1. amorphous mixed oxide of indium, gallium and zinc in the atomic proportions 5:1:6, O atom (bonded to 3 In and 1 Zn; 3.24 Å from the defect) at an O vacancy holding one H (charge -1; as H on metal; the missing O was bonded to 1 In, 1 Ga and 1 Zn; nearest metals In at 1.7 Å, In at 2.0 Å, In at 2.3 Å, Zn at 2.3 Å and Zn at 3.7 Å): HSE06 on r²SCAN geometries (remark: such values missed their lab check; a learned potential made the glass; the structure isn't a minimum in HSE06; metals trap two of the electrons, and in HSE06 such forms are almost never as stable as charge +1) quadrupole coupling C_Q of ¹⁷O -2.62 MHz
2. subsurface interstitial C under the stepped Ir(211) surface, 1.4 C atoms/nm², most stable site 2.15 to 4.3 Å deep: rev-vdW-DF2 vibrational frequency of C in the fixed host (lowest of three modes) 583 cm⁻¹, vibrational frequency of C in the fixed host (middle of three modes) 593 cm⁻¹, vibrational frequency of C in the fixed host (highest of three modes) 597 cm⁻¹
3. the gas-phase silylation VOCl3 + Si2H6 → VO(SiH3)Cl2 + SiH3Cl: ωB97X-D3(BJ) activation entropy at 298 K and 1 bar (from separated reactants, singlet path) -168.9 J/(mol K), zero-point contribution to the activation enthalpy (from separated reactants, singlet path) 8.1 kJ/mol
4. H-terminated Si(001)-(2×1) under −1.5% in-plane strain, neutral Ge atom on Si's site, 2.29 nm² cell: RPBE//r²SCAN+rVV10 (remark: r2SCAN+rVV10 missed its lab check) segregation energy from the ninth atomic layer to the top atomic layer (negative if favourable) 0.06 eV, segregation energy from the ninth atomic layer to the second atomic layer (negative if favourable) -0.02 eV, segregation energy from the ninth atomic layer to the third atomic layer (between the dimer rows) (negative if favourable) -0.04 eV, segregation energy from the ninth atomic layer to the third atomic layer (under a dimer row) (negative if favourable) 0.02 eV, segregation energy from the ninth atomic layer to the fourth atomic layer (between the dimer rows) (negative if favourable) -0.04 eV, segregation energy from the ninth atomic layer to the fourth atomic layer (under a dimer row) (negative if favourable) 0.04 eV
5. clean W(110) compared with amorphous SiO2 with an OH density of 4.1 nm⁻², initial uptake of HfCl4 after the inhibitor hexafluoroacetylacetone (enol) (100 Pa; a full layer wherever it stays), precursor at 10 Pa: transition-state theory on r²SCAN+rVV10 (no better than guessing on published processes) (remark: this method missed its lab check on sticking probabilities; first steps on ideal surfaces, not a film's selectivity; one patch of a glass that a learned potential made; the limits are for a further step that takes 1 s or no time; the slab has a lower form; this approach missed its lab check on selectivity; uptake on W(110) is rough) lower limit of log10 of the uptake rate on W(110) over that on SiO2 (250 °C) -2.5, lower limit of log10 of the uptake rate on W(110) over that on SiO2 (350 °C) -4.9, upper limit of log10 of the uptake rate on W(110) over that on SiO2 (250 °C) 0.0, upper limit of log10 of the uptake rate on W(110) over that on SiO2 (350 °C) 0.0
6. a-In-Ga-O (cation ratio In:Ga = 1:5), Ga atom (neighbours O at 1.81, 1.86, 1.86 and 1.90 Å; H at 2.18 Å; nearest metal Ga at 2.93 Å; 2.18 Å from the defect) at interstitial H (charge 0; as H on metal; nearest metals Ga at 2.2 Å, In at 2.8 Å, Ga at 2.8 Å, Ga at 3.0 Å and Ga at 3.1 Å): LAK on r²SCAN geometries (remark: a learned potential made the glass; the structure isn't a minimum in HSE06; this form is never the stable one in HSE06) net s spin on the atom (in its PAW sphere) -0.008 electrons, net p spin on the atom (in its PAW sphere) -0.005 electrons, net d spin on the atom (in its PAW sphere) 0.011 electrons
7. monoclinic hafnium oxide (space group P21/c), nitrogen–hydrogen complex (N_{i}–H_{i}), net spin 1 μB at charge -1 and 0 μB at charge -2, in a metastable form at charge -2: DFT-HSE06 (remark: one charge is never the lowest (negative U); the same atoms are lower as another defect; the host also self-traps holes; from an extrapolated curve; such barriers missed their lab check, and real ones can be far lower) classical capture barrier from the configuration-coordinate curves (hole capture at charge -2) 0.41 eV
8. gaseous Cu(PF3), name: (trifluorophosphine)copper: ωB97M-V without VV10//ωB97X-D3(BJ) (remark: not checked against measurements) mean static electronic polarizability 11.5 Å³
9. amorphous SiO2 with 4.1 OH/nm², isopropoxodimethylaluminium adsorbed on a full inhibitor layer of (dimethylamino)trimethylsilane (bound by SiMe3(NMe2) + H* → SiC3H9* + C2H7N; 2.8 per nm²), less one molecule per cell,, 1.45 nm² cell: HSE06-D3(BJ)//r²SCAN+rVV10 (remark: not checked against measurements; one patch of a glass that a learned potential made; the slab has a lower form) molecular adsorption energy (negative if bound) -1.11 eV
10. the reaction SiBr3N(CH3)2* → N(CH3)2* + SiBr3* on Si-terminated hexagonal MoSi2(10-11): harmonic transition-state theory on r²SCAN+rVV10//rev-vdW-DF2 (remark: the same calculation in rev-vdW-DF2 missed its lab check on barriers; the surface itself rearranges; a lower path, on which other bonds change too, may exist) log10 of the backward rate constant in s⁻¹ (300 °C, per site at unit coverages) -6.8
11. amorphous Ga2O3, Ga atom (bonded to 4 O; 3.76 Å from the defect) at an O vacancy (charge 0; the missing O was bonded to 3 Ga; nearest metals Ga at 1.6 Å, Ga at 1.6 Å, Ga at 1.9 Å, Ga at 3.4 Å and Ga at 3.5 Å): HSE06 on r²SCAN geometries (remark: such values missed their lab check; a learned potential made the glass) quadrupole coupling C_Q of ⁷¹Ga 9.6 MHz
12. amorphous In-Ga-Zn oxide (In:Ga:Zn = 2:1:3), In atom (bonded to 5 O; 3.25 Å from the defect) at interstitial H (charge +1; as a hydroxyl; nearest metals In at 2.3 Å, Zn at 2.5 Å, In at 2.6 Å, Zn at 3.0 Å and In at 3.1 Å): DFT-r2SCAN (remark: not checked against measurements; a learned potential made the glass; without the cell's charged background, about 0.2 eV higher per unit of positive charge; with the core hole its sign may differ) initial-state In 1s binding-energy shift (relative to its element's mean in the defect-free film) -0.12 eV, initial-state In 1s binding-energy shift (relative to the same atom without the defect) 0.02 eV
13. the reaction CH3C(CH)(CH3)NH2* → CH3C(C)(CH3)NH2* + H* on Rh(111): optB88-vdW//rev-vdW-DF2 (remark: not checked against measurements) reaction energy (each species adsorbed separately) -0.20 eV
14. clean Mo(110), adsorbed product of the step SiCl4 → SiCl3* + Cl*, coverage 0.89 per nm²: r²SCAN on r²SCAN+rVV10 geometries (remark: the product may have lower forms) work function with the adsorbate 4.66 eV
15. a free-standing (10-10) film of 6 cation layers cut from wurtzite (P63mc) ZnO, 2×1 cell, with 3 H2O taken up on each face per 34 Å² cell: r²SCAN on r²SCAN+rVV10 geometries (remark: not checked against measurements; some molecules are loosely bound and turn easily; sensitive to the arrangement of H) magnitude of the difference between its faces' vacuum levels 0.01 eV
16. oxygen vacancy with incorporated hydrogen near the interface between amorphous HfO2 and the amorphous InGaZnO4 beneath it, 1.9 Å into the amorphous HfO2 from interface 1: DFT-r2SCAN (remark: one site in one model; includes a wider rearrangement of the stack; a lower structure may be missing; the passivant doesn't stay bonded at the defect; not checked against measurements) binding energy (positive if bound) relative to a free H atom (Fermi level at the VBM of amorphous InGaZnO4) 5.59 eV, binding energy (positive if bound) relative to a free H atom (Fermi level at mid-gap of amorphous InGaZnO4) 4.83 eV, binding energy (positive if bound) relative to a free H atom (Fermi level at the CBM of amorphous InGaZnO4) 4.08 eV
17. SiH3OC(CH3)(CHC(CH3)(O))(a) fragmentation to acac(a) + SiH3(a) on (011)-oriented PtSi with a terminating layer of Si (axes chosen so that b < a < c), acac: acetylacetonate: harmonic transition-state theory on r²SCAN+rVV10//rev-vdW-DF2 (remark: the same calculation in rev-vdW-DF2 missed its lab check on barriers; a lower, chelated state may have been missed; the saddle is mainly another motion than the bond's breaking) log10 of the forward rate constant in s⁻¹ (200 °C) -0.5, log10 of the forward rate constant in s⁻¹ (300 °C) 1.9, log10 of the forward rate constant in s⁻¹ (400 °C) 3.6
18. amorphous mixed oxide of indium, gallium and zinc in the atomic proportions 3:2:1, Zn atom (neighbours O at 2.03, 2.04, 2.11, 2.20 and 2.35 Å; H at 1.77 Å; nearest metal Zn at 2.84 Å; 1.77 Å from the defect) at an O vacancy holding one H (charge 0; as H on metal; the missing O was bonded to 1 In, 2 Ga and 1 Zn; nearest metals In at 1.8 Å, Ga at 2.0 Å, Zn at 2.2 Å, Ga at 2.5 Å and Ga at 3.5 Å): HSE06 on r²SCAN geometries (remark: a learned potential made the glass; it may ionize in a larger cell; this form is never the stable one in HSE06) net s spin on the atom (in its PAW sphere) 0.020 electrons, net p spin on the atom (in its PAW sphere) 0.025 electrons, net d spin on the atom (in its PAW sphere) 0.014 electrons
19. β-silicon nitride, arsenic in an interstitial position (As_{i}), charge +2, 1 unpaired electron: r²SCAN + T-matrix (remark: not checked against measurements; the defect's scattering is probably a little low; a weak resonance can come from the cell's size; leaves out scattering by the defect's spin or reorientation; this method makes the pure crystal's conductivity far too high; rough, as an atom is too loosely held to be harmonic) resonant phonon-scattering frequency 1.6 THz
20. pair of In2S3 monolayers isostructural with α-In2Se3 and stacked as AbBcA (lower, fourfold side down) and BaCcB (upper, fourfold side up), sites lettered from the bottom, anions in capitals, doped by two symmetric gates, carriers at 300 K, atoms held fixed, steps are vacuum above minus below, each extrapolated to the plane midway between the outermost atoms: rev-vdW-DF2 with spin-orbit coupling (remark: the same calculation in r2SCAN+rVV10 missed its lab check) electrostatic potential step with 3×10¹³ electrons per cm² 7.9 mV
21. clean Mo(110) compared with amorphous SiO2 with an OH density of 4.1 nm⁻², initial uptake of MoCl5 after the inhibitor benzaldehyde (100 Pa; a layer with a one-molecule gap in each cell wherever it stays), precursor at 10 Pa: transition-state theory on optB88-vdW//r²SCAN+rVV10 (no better than guessing on published processes) (remark: r2SCAN+rVV10 missed its lab check on sticking probabilities; first steps on ideal surfaces, not a film's selectivity; one patch of a glass that a learned potential made; the slab has a lower form; this approach missed its lab check on selectivity; uptake on Mo(110) may be too high; uptake on SiO2 may be too low) log10 of the uptake rate on Mo(110) over that on SiO2 (250 °C) 0.0, log10 of the uptake rate on Mo(110) over that on SiO2 (400 °C) 0.4, log10 of the uptake rate on Mo(110) over that on SiO2 (550 °C) 1.0
22. SiH3Br(a) → SiH3(a) + Br(a) on the W(110) facet: rev-vdW-DF2 (remark: it probably has a faster way to split; the saddle is mainly another motion than the bond's breaking; further bonds break past the saddle) Si-Br distance in the transition state (breaking bond) 2.44 Å, magnitude of the transition state's imaginary frequency (rigid slab) 313 cm-1, net Bader charge on the adsorbate in the transition state -0.68 e, zero-point correction to the forward barrier -0.04 eV
23. wurtzite AlN with Ca on 8.33% of the cation sites and Hf on 8.33% of the cation sites, (0001) film at +2% biaxial strain, one quasi-random Al40Ca4Hf4N48 cell, single domain: r²SCAN+rVV10 (remark: not checked against measurements) piezoelectric constant e33 2.24 C/m², piezoelectric constant e31 -0.55 C/m², piezoelectric constant e15 -0.20 C/m², piezoelectric constant e31,f of a clamped film -1.59 C/m²
24. crystalline germanium (Fd-3m) with 8.1×10²⁰ cm⁻³ of gallium impurities occupying 1.85% of the lattice sites, periodic array of neutral dopants, at the undoped r2SCAN lattice, no spin-orbit coupling, conduction band edge taken at L: TASK on r²SCAN geometries (remark: the same calculation in HSE06 missed its lab check) rise of the absorption edge 0.688 eV, optical effective mass of the holes 0.274 m_e, unscreened plasma energy 2.02 eV
25. Hf-substituted wurtzite AlN (cation-site fraction 6.25%) with compensating cation vacancies (cation-site fraction 2.08%), (0001) film at +3% biaxial strain, one quasi-random Al44Hf3N48 cell: DFT-r2SCAN (remark: the same calculation in r2SCAN+rVV10 missed its lab check) optical permittivity perpendicular to c 4.45, optical permittivity along c 4.62
26. low-density non-crystalline InGaZnO4 (mass density 5.53 g/cm³), Zn atom (bonded to 5 O; to 4 O without the defect; 3.63 Å from the defect) at interstitial H (charge -1; as H on metal; nearest metals Zn at 1.7 Å, In at 1.9 Å, Ga at 3.1 Å, Ga at 3.4 Å and Zn at 3.4 Å): LAK on r²SCAN geometries (remark: such values missed their lab check; a learned potential made the glass; usually not the lowest form at this charge) quadrupole coupling C_Q of ⁶⁷Zn -26.2 MHz
27. otherwise clean Si(001)-2×1, reaction BCl* → B* + Cl* (decomposition of an adsorbed fragment; the group's Cl moves to a surface Si atom that is two bonds from its site) bridging the two atoms of one dimer (Si and Si), 2.36 nm² cell: r²SCAN+rVV10 (remark: this method missed its lab check on barriers) activation barrier 1.17 eV, reverse barrier 0.62 eV
28. gas-phase dissociation InMe(OMe)2⁺ → In(OMe)2⁺ + CH3: ωB97M-V//ωB97X-D3(BJ) (remark: not checked against measurements) dissociation energy at 0 K 1.60 eV
29. a-Ga-Zn-O (cation ratio Ga:Zn = 1:5), Zn atom (bonded to 3 O; to 4 O without the defect; 2.26 Å from the defect) at an O vacancy (charge +2; the missing O was bonded to 4 Zn; nearest metals Zn at 2.3 Å, Zn at 2.7 Å, Zn at 2.8 Å, Zn at 3.4 Å and Zn at 3.7 Å): LAK on r²SCAN geometries (remark: such values missed their lab check; a learned potential made the glass) quadrupole coupling C_Q of ⁶⁷Zn 57.1 MHz
30. C2H4 on Al-terminated γ-TiAl(110): rev-vdW-DF2 shortest bond from adsorbate C to surface Al 2.10 Å, shortest bond from adsorbate C to surface Ti 2.37 Å, shortest bond from adsorbate H to surface Ti 2.09 Å, longest C-H bond length within the adsorbate 1.14 Å, C-C bond length within the adsorbate 1.50 Å
31. the gas-phase reaction Cu(acac)2 + H2O → Cu(OH)(acac) + Hacac, acac: acetylacetonato: ωB97M(2)//PBE0-D3(BJ) (remark: not checked against measurements) reaction enthalpy at 298 K 105.8 kJ/mol
32. hydrogenated amorphous silicon, with 10% H (modelled as H12Si108), reaction Si-Si + H2O → Si-OH + H-Si of one molecule with one Si-Si bond, at one 2.43 Å bond picked for a low transition state and for a low product, with the attacked Si bonded to 4 Si, and the leaving Si to 4 Si at angles of 62°, 91° and 119° to the bond, in the product: r²SCAN+rVV10 (remark: a learned potential made the glass) Bader charge of the attacked Si 0.57 e, Bader charge of the leaving Si 0.68 e, Bader charge of the molecule's O -1.48 e, Bader charge of the transferred H -0.62 e